Computed values

reduced-density amorphous InGaZnO₄ (ρ = 5.24 g cm⁻³), Ga atom (bonded to 4 O; 3.42 Å from the defect) at an O vacancy holding one H (charge -1; as H on metal; the missing O was bonded to 1 In, 1 Ga and 1 Zn; nearest metals Ga at 1.8 Å, Zn at 2.1 Å, In at 2.3 Å, Zn at 2.9 Å and Zn at 3.2 Å) by DFT-r2SCAN (remark: such values missed their lab check; a learned potential made the glass; it may ionize in a larger cell; metals trap two of the electrons, and in HSE06 such forms are almost never as stable as charge +1) => ⁷¹Ga C_Q -20.2 MHz, η (EFG) 0.80